Crystal & System & Theory & Remark & Result \\
\hline
strained Si$_{0.5}$Ge$_{0.5}$(001)-(2×1):Cl, lattice-matched in plane to Si (strain −2.0%) & reaction H2(g) + Cl* → H* + HCl(g) (exchange with a surface group; the two bonds swap partners) at a surface Si atom, 2.36 nm² supercell & ωB97M-V//r2SCAN+rVV10 with a CCSD(T) cluster correction & not checked against measurements; one random arrangement of the alloy & forward reaction barrier from the adsorbed state 2.15 eV; transition state energy with respect to the isolated reactants 2.11 eV; reverse activation barrier measured from the adsorbed final state 1.59 eV \\
hydroxylated α-Al2O3(0001), with 15.3 bridging OH per nm² & reaction O-H* + O-AlCl2* → (O)2AlCl* + HCl (later ligand exchange; following O-H* + AlCl3 → O-AlCl2* + HCl; the grafted Al is bonded to one O and two OH of the surface), 1.37 nm² cell & r2SCAN+rVV10 & this method missed its lab check on barriers; the saddle covers only part of the step & barrier height 0.53 eV; reverse activation barrier measured from the adsorbed final state 0.14 eV; E$_{a}$,overall incl. desorption (largest energy increase from any state to a later one) 0.87 eV \\
low-cristobalite SiO$_{2}$(101) with 4.9 single silanol groups per square nanometre & reaction O-GaEt2* + H2O → O-GaEt(OH)* + C2H6 (co-reactant's ligand exchange; following O-H* + GaEt3 → O-GaEt2* + C2H6; the grafted Ga is bonded to one O and one OH of the surface), 1.63 nm² supercell & ωB97M-V//r2SCAN+rVV10 with a CCSD(T) cluster correction & r2SCAN+rVV10 missed its lab check on barriers & forward reaction barrier from the adsorbed state 1.41 eV; transition state energy with respect to the isolated reactants 0.56 eV; reverse activation barrier measured from the adsorbed final state 1.36 eV \\
amorphous HfO2 with 6.7 OH per nm² & reaction SiMe3(OMe) → SiMe3* + OMe* (with further changes of bonds; SiMe3(OMe) = methoxytrimethylsilane), 1.19 nm² cell & ωB97M-V//r2SCAN+rVV10 & r2SCAN+rVV10 missed its lab check on barriers; a lower path may exist; one patch of a glass that a learned potential made & transition-state energy relative to the adsorbed state 1.38 eV; TS energy relative to separated reactants -0.04 eV \\
β-Si$_{3}$N$_{4}$(0001) with a mixed termination of 6.0 NH$_{2}$ nm⁻² and 6.0 NH nm⁻² & etch step (*N)2(*NH)HfF + H2O(g) → (*N)2HfF(OH)···*NH2 (H2O adding across the Hf-N back bond (to *NH); Hf in place of the reacting Si atom; the site also has a dative bond to *NH), cell area 1.50 nm² & HSE06-D3(BJ)//r2SCAN+rVV10 & r2SCAN+rVV10 missed its lab check on barriers & ΔE‡ relative to the adsorbed reactants 0.50 eV; barrier height relative to the separated reactants -0.17 eV; reverse barrier height 0.77 eV \\
Br-covered Ge(001)-2×1 & reaction H2(g) + Br* → H* + HBr(g) (exchange with a surface group; the two bonds swap partners) at a surface Ge atom, 2.56 nm² cell & ωB97M-V//r2SCAN+rVV10 with a CCSD(T) cluster correction & not checked against measurements & forward reaction barrier from the adsorbed state 1.99 eV; transition state energy with respect to the isolated reactants 1.94 eV; reverse activation barrier measured from the adsorbed final state 1.49 eV \\
otherwise H-terminated 4H-SiC(0001) with bilayer steps & reaction CH3* + H* → CH2* + H2(g) (elimination from an adsorbed fragment; the group's H leaves with the other site's H) at an atom of a step's edge and the lower terrace's nearest (C-CH3 and Si-H), 2.62 nm² supercell & ωB97M-V//r2SCAN+rVV10 & not checked against measurements & barrier height 3.72 eV; reverse activation barrier measured from the adsorbed final state 1.66 eV \\
clean TiN(100) surface & reaction H2 → H* + H* (with one H going to the surface's N), surface cell area 1.16 nm² & r2SCAN+rVV10 & this method missed its lab check on barriers & transition-state energy relative to the adsorbed state 0.86 eV; TS energy relative to separated reactants 0.68 eV \\
clean (100) surface of copper & reaction aniline → NHPh* + H* (by N-H scission), surface cell area 1.01 nm² & RPBE//r2SCAN+rVV10 & r2SCAN+rVV10 missed its lab check on barriers & transition-state energy relative to the adsorbed state 1.17 eV; TS energy relative to separated reactants 1.94 eV \\
otherwise H-saturated Si(110) & reaction SiCl4(g) → SiCl3* + Cl* (dissociative adsorption) at two bonded surface atoms (bare Si and bare Si), 1.25 nm² supercell & HSE06-D3(BJ)//r2SCAN+rVV10 with a CCSD(T) cluster correction & r2SCAN+rVV10 missed its lab check on barriers & forward reaction barrier from the adsorbed state 0.48 eV; transition state energy with respect to the isolated reactants 0.05 eV; activation energy of the reverse reaction 2.40 eV; E$_{a}$,overall (largest energy increase from any state to a later one) 0.48 eV \\
AlN(10-10), with one F on each top Al and one H on each top N & etch step *AlF + HCl(g) → *AlF-Cl + H (on 1 N) (HCl splitting its H-Cl bond), 0.93 nm² cell & rev-vdW-DF2//r2SCAN+rVV10 & not checked against measurements; a higher saddle may lie on the way & ΔE‡ relative to the adsorbed reactants 2.14 eV; barrier height relative to the separated reactants 1.75 eV; reverse barrier height 1.09 eV \\
Ge(110) surface with H termination & reaction H* + H* → H2(g) (recombinative desorption) at two bonded surface atoms (Ge-H and Sn-H), 1.36 nm² supercell & HSE06-D3(BJ)//r2SCAN+rVV10 with a ωB97M-V cluster correction & r2SCAN+rVV10 missed its lab check on barriers; a higher saddle may lie on the way; the surface rearranged as it relaxed & barrier height 2.18 eV; reverse activation barrier measured from the adsorbed final state 1.12 eV \\
bare W(110) & reaction MoOCl4 → MoOCl3* + Cl* at a full inhibitor layer of 3-hexyne (bound by hexyne → C6H9* + ½ H2; 3.4 per nm²), 1.48 nm² cell & rev-vdW-DF2//r2SCAN+rVV10 & not checked against measurements; its electronic state is in doubt; the adsorbed precursor is ionized, so this holds only at about one per cell & transition-state energy relative to the adsorbed state 1.30 eV \\
amorphous Ta2O5 with 4.7 OH per nm² & reaction O-H* + HfCl4 → O-HfCl3* + HCl, 1.27 nm² cell & r2SCAN+rVV10 & this method missed its lab check on barriers; a lower path may exist; one patch of a glass that a learned potential made; the slab has a lower form & transition-state energy relative to the adsorbed state 0.83 eV; TS energy relative to separated reactants -1.38 eV \\
Ru(0001) with 4.0 F per nm² on its terrace & etch step *RuO2 + *F → RuO2F(g) (the Ru is an adatom, and takes F from the terrace), 1.01 nm² cell & RPBE//r2SCAN+rVV10 & not checked against measurements; a lower path may exist; a structure isn't fully relaxed; the products lie above the transition state; the saddle covers only part of the step & forward activation energy, relative to the initial state (IS) 0.28 eV \\
Au(111) with a terrace F coverage of 3.4 nm⁻² & etch step *AuF2 + *F → AuF3(g) (the Au is an adatom, and takes F from the terrace), 1.16 nm² supercell & r2SCAN+rVV10 & not checked against measurements; a higher saddle may lie on the way & activation energy barrier 0.84 eV; reverse reaction barrier with the products still adsorbed 0.20 eV; E$_{a}$,overall (largest rise from any state to a later one, incl. desorption) 3.47 eV \\
hydroxylated ($\bar{1}$11) surface of monoclinic ZrO$_{2}$, with 4.5 bridging OH groups per nm² & reaction O-H* + Ru(dmpd)2 → O-Ru(dmpd)* + Hdmpd (Ru(dmpd)2 = bis(2,4-dimethylpentadienyl)ruthenium), surface cell area 1.33 nm² & HSE06-D3(BJ)//r2SCAN+rVV10 & r2SCAN+rVV10 missed its lab check on barriers & transition-state energy relative to the adsorbed state 1.53 eV; TS energy relative to separated reactants 0.22 eV \\
clean (110) surface of molybdenum & reaction Ru(tmm)(CO)3 → Ru(tmm)(CO)2* + CO* (Ru(tmm)(CO)3 = tricarbonyl(trimethylenemethane)ruthenium), surface cell area 1.12 nm² & rev-vdW-DF2//r2SCAN+rVV10 & r2SCAN+rVV10 missed its lab check on barriers; a lower path may exist; the adsorbed molecule has a nearly broken bond & transition-state energy relative to the adsorbed state 0.39 eV \\
amorphous TiO$_{2}$ with 4.1×10¹⁴ OH/cm² & reaction O-H* + Hf(MeCp)2Me(OMe) → O-Hf(MeCp)2(OMe)* + CH4 (Hf(MeCp)2Me(OMe) = methoxo(methyl)bis(methylcyclopentadienyl)hafnium), surface cell area 1.46 nm² & r2SCAN+rVV10 & this method missed its lab check on barriers; one patch of a glass that a learned potential made & transition-state energy relative to the adsorbed state 0.44 eV; TS energy relative to separated reactants -1.19 eV \\
native oxide of molybdenum, modeled as amorphous MoO$_{3}$ with 4.1 OH per nm² & reaction O-H* + Ru(EtCp)(NC4H4) → O-Ru(EtCp)* + pyrrole (Ru(EtCp)(NC4H4) = (ethylcyclopentadienyl)(pyrrolyl)ruthenium), surface cell area 1.46 nm² & optB88-vdW//r2SCAN+rVV10 & r2SCAN+rVV10 missed its lab check on barriers; from a constrained structure, not a true saddle; one patch of a glass that a learned potential made & transition-state energy relative to the adsorbed state 0.40 eV; TS energy relative to separated reactants -1.14 eV \\